Simulation summary

1. Rh/Cu(2 ML)/Rh(111) with the overlayer pseudomorphic, single adatom: transition-state theory on PBEsol (remark: not checked against measurements; the added element's arrangement is assumed; the prefactor is assumed, and may be tenfold off; only a scale, as the barrier is under 3 kT) surface-diffusion hop rate per path, lowest-barrier direction, 250 °C 9.3e+11 s⁻¹, surface-diffusion hop rate per path, lowest-barrier direction, 400 °C 2.1e+12 s⁻¹
2. α-cristobalite SiO2(101) with single silanols (one OH per surface Si) at 4.9 per nm², reaction O-SiH3* + N2H4 → O-SiH2(NHNH2)* + H2 (co-reactant's ligand exchange; following O-H* + SiH3(NiPr2) → O-SiH3* + HNiPr2; the grafted Si is bonded to one O of the surface), 1.63 nm² surface cell: r2SCAN+rVV10 minimum possible magnitude of the imaginary frequency at the saddle point 733 1/cm
3. Si-I, Ti(i) center, net charge +1, spin state S = 3/2, defect symmetry ~Td: DD-PBE0 on HSE06 geometries total silicon spin population 1.59 electrons, total titanium spin population 1.40 electrons
4. polar orthorhombic (Pca21) HfO2 with V on 12.5% of the cation sites and compensating vacancies on 3.12% of the cation sites, stress-free, one quasi-random Hf27V4O64 cell, uniform polarization reversal through the tetragonal structure: HSE06 on r2SCAN+rVV10 geometries (remark: the tetragonal structure is distorted) calculated bandgap (at the transition state) 3.26 eV
5. gaseous SiF2Br, name: bromodifluorosilyl radical: r2SCAN-D4//ωB97X-D3(BJ) adiabatic ionization energy (AIE) 8.52 eV
6. LaCu2Sn2 [P4/nmm], cell and coordinates from the r²SCAN meta-GGA: r2SCAN + Boltzmann transport with a constant mean free path (remark: not checked against measurements) orbital MR (B ⊥ I, Bλ = 100 T nm, three-axis average) 4.4 %, orbital MR (B ⊥ I, Bλ = 1000 T nm, three-axis average) 73 %, orbital LMR at B × MFP = 100 T nm (mean of three axes) 2.4 %, orbital LMR at B × MFP = 1000 T nm (mean of three axes) 31 %
7. gas-phase reaction ZnCl(Me-amd) → Zn(Me-amd) + Cl, Me-amd: N,N'-dimethylacetamidinato: a collision-limit estimate on r2SCAN-D4//PBE0-D3(BJ) (remark: not checked against measurements) log10 of an upper bound on the high-pressure rate constant in s⁻¹ at 200 °C -32.7, log10 of an upper bound on the high-pressure rate constant in s⁻¹ at 300 °C -24.0, log10 of an upper bound on the high-pressure rate constant in s⁻¹ at 400 °C -17.9
8. bare Ru(0001), reaction MoCl5 → MoCl4* + Cl*, 1.01 nm² cell: r2SCAN+rVV10 Mo–Cl separation at the saddle point for the bond that breaks 3.09 Å, lower bound on the saddle-point imaginary frequency 118 1/cm, ZPE(TS) − ZPE(separated reactants) 0.01 eV